DFT results

Crystal	Symmetry	Case	Functional	Remark	Result
VN	P-6m2	bound Cl–vacancy pair, with the vacancy on the V site,, Cl adjacent to 6 N and 3 V, including the cost of creating the V vacancy, relative to gas-phase Cl₂ and pure vanadium	r2SCAN+rVV10 on rescaled r2SCAN geometries	not checked against measurements	solution energy E_sol excluding zero-point energy 9.55 eV; E_sol incl. r2SCAN ZPE 9.58 eV
hydroxylated h-La₂O₃(0001) with 10.0 OH/nm²	-	reaction O-ZrCl3* + H2O → O-ZrCl2(OH)* + HCl (co-reactant's ligand exchange; following O-H* + ZrCl4 → O-ZrCl3* + HCl; the grafted Zr is bonded to one O and two OH of the surface), surface cell area 1.20 nm²	transition-state theory on ωB97M-V//r2SCAN+rVV10	r2SCAN+rVV10 missed its lab check on barriers; the barrier may be largely the molecule's release from another site; the products lie above the transition state	lg(r/s⁻¹) per free surface site, gas → TS, 1 Torr, 200 °C 2.1; lg(r/s⁻¹) per free surface site, gas → TS, 1 Torr, 300 °C 2.4; lg(r/s⁻¹) per free surface site, gas → TS, 1 Torr, 400 °C 2.5; lg(k/s⁻¹), adsorbed state → TS, at 100 °C 1.4; lg(k/s⁻¹), adsorbed state → TS, at 200 °C 4.1; lg(k/s⁻¹), adsorbed state → TS, at 300 °C 5.9